According to DFT-PBEsol, FeCo4 (No. 87) has an atomic volume of 10.6 Å³/atom.
According to DFT-PBEsol, KSe (No. 194) has a min. optical phonon freq. at Γ (imag. as negative) of 40.08 cm⁻¹.
At the PET-MAD-S 1.6 (machine-learned potential) level, In6N2P3As (No. 156) shows a Hill shear modulus of 33.38 GPa, an isotropic Young's modulus in the Voigt–Reuss–Hill (VRH) scheme of 87.46 GPa, an elastic stiffness coefficient c11 of 124.4 GPa, an elastic stiffness coefficient c12 of 51.78 GPa, an elastic stiffness coefficient c13 of 46.45 GPa and an elastic stiffness coefficient c33 of 154.7 GPa.
According to MACE-MPA-0+D3(BJ) (machine-learned potential), ordered AlSi0.25Ge0.75P (No. 8) (-2% biaxial strain in the (001) plane) has a strain energy Es of 8.882 meV atom⁻¹ and an avg. in-plane stress (+ = tension) of -3.440 GPa.
At the DFT-HSE06 level, Be2Hg4TeSe5 (Cm) (-3% biaxial strain in the (001) plane) shows a lattice parameter a of 7.011 Å, a unit cell dimension b of 11.99 Å, a lattice constant c of 6.968 Å, a mass per unit volume of 7.615 g/cc, an average nearest-neighbor distance of 2.356 Å and a minimum first-shell distance around Te of 2.408 Å.
At the WC level, CaLa2GeO (P4/mmm) (on the lattice of CaLa2SnO) shows an electronic DOS in a window of about ±0.2 eV centered on the Fermi energy of 0.865 states/eV per atom.
At the rVV10 level, Sr2SCl2 (R-3m) shows an effective mass of electrons of 0.68 m_e.
According to DFT (LDA), Al5BiAs2Se3 (No. 25) has an effective mass of electrons of 0.15 m_e.
At the DFT-HSE06 level, As2Te2Se (P21/m) shows a calculated VBM–CBM gap of 0.00 eV. When As2Te2Se (amorphous) is measured, the optical gap is 0.83 eV (298 K, glass; edge at 15% transmission, 0.178 cm thick (absorption about 8 cm-1), optical transmission).
At the DFT-r2SCAN level, SnGe8Pb3 (No. 25) (at 1 GPa) shows an electronic DOS in a window of about ±0.4 eV centered on the Fermi energy of 0.139 states/eV per atom.
According to DFT-PBEsol, ordered Ba0.5Sr0.5In (No. 123) has a directionally averaged resistivity–mean free path product of 18.43 10⁻¹⁶ Ω m², a product of resistivity and electron mean free path in the ab plane of 15.03 10⁻¹⁶ Ω m², a ρ × λ parallel to the c axis of 33.59 10⁻¹⁶ Ω m², a ν (Hill average) of 0.256, an isotropic aggregate VP of 3.069 km/s and an isotropic aggregate VS of 1.758 km/s.
According to r²SCAN0, CdAl4As4S (No. 160) (+1.5% biaxial strain in the (0001) plane) has a calculated direct gap Eg,dir of 3.299 eV.